1. In4Se in I4/m: r2SCAN+rVV10 hyperbolic bandwidth 0.00 eV, C* (CIE L*C*h) 2, lightness L* 87, a* value -1, colour coordinate b* -1, lowest principal plasma energy 5.88 eV
2. strontium lanthanum oxide Sr21La6O26 in P1: r2SCAN meta-GGA hyperbolic bandwidth 0.00 eV, C* (CIE L*C*h) 13, lightness L* 37, a* value 9, colour coordinate b* 9, solar absorptance of a flat surface 71 %
3. SrMg3Ga2 intermetallic in P6/mmm: r2SCAN meta-GGA hyperbolic bandwidth 0.00 eV, C* (CIE L*C*h) 4, lightness L* 85, a* value 2, colour coordinate b* 4, lowest principal plasma energy 5.06 eV
4. KTl15Bi4 intermetallic in P4/mmm: r2SCAN+rVV10 hyperbolic bandwidth 0.00 eV, C* (CIE L*C*h) 6, lightness L* 87, a* value 0.00, colour coordinate b* 6, lowest principal plasma energy 3.04 eV
5. GaAl6 in Pbcm: r2SCAN meta-GGA hyperbolic bandwidth 0.00 eV, C* (CIE L*C*h) 0.0, lightness L* 96, a* value 0.00, colour coordinate b* 0.0, lowest principal plasma energy 5.45 eV
6. SrCa4Ir intermetallic in I4/m: r2SCAN meta-GGA hyperbolic bandwidth 0.00 eV, C* (CIE L*C*h) 14, lightness L* 79, a* value 1, colour coordinate b* 14, lowest principal plasma energy 2.80 eV
7. ZnAl5As6 in P31m: r2SCAN meta-GGA hyperbolic bandwidth 0.00 eV, C* (CIE L*C*h) 10, lightness L* 52, a* value 0.00, colour coordinate b* -10, lowest principal plasma energy 1.90 eV
8. lanthanum bismuth oxide La2BiO2 in Cmcm: r2SCAN meta-GGA hyperbolic bandwidth 1.37 eV, C* (CIE L*C*h) 31, lightness L* 50, a* value 31, colour coordinate b* -1, solar absorptance of a flat surface 53 %